crystal & symmetry & system & functional & adsorption energy of atomic hydrogen on a surface anion [eV] \\
\hline
Fe$_{3}$BO$_{6}$ & Pnma & (011) surface, on: anion & r2SCAN+U & -1.82 \\
orthorhombic Mn$_{3}$V$_{2}$O$_{8}$ & - & (110) surface & r2SCAN+U & -0.21 \\
Li$_{7}$W$_{5}$O$_{16}$ (lithium tungsten oxide) & P$\bar{1}$ & (112) surface, on: anion & r2SCAN+U & -0.70 \\
Ba3V4O13 & C2/c & (100) surface & r2SCAN+U & -0.25 \\
Fe$_{4}$Ti$_{2}$O$_{9}$ (iron titanium oxide) & P$\bar{1}$ & (1$\bar{1}$0) surface, on: anion & r2SCAN+U & -0.41 \\
HfV2O6 & Pbcn & (110) surface, on: anion & r2SCAN+U & -0.97 \\
Mn3WO6 & R-3 & (11-20) surface, on: anion, u: W 1.5 & r2SCAN+U with 1.5 eV on W & -0.09 \\
perovskite YTiO3 & Pnma & (100) surface & r2SCAN+U & 0.61 \\
Ca$_{2}$NiTeO$_{6}$ & P2$_{1}$/c & (011) surface & r2SCAN+U & -0.43 \\